| Crystal | Space group | System | Method | Remark | μ_Re of the defect atom (local, > 0 if aligned with the cell moment) [μB] |
|---|---|---|---|---|---|
| Ag | Fm-3m | Re at a substitutional site (Re_{Ag}) | DFT (PBEsol) | it's magnetic in only some functionals; its electronic state is unsure | 0.00 |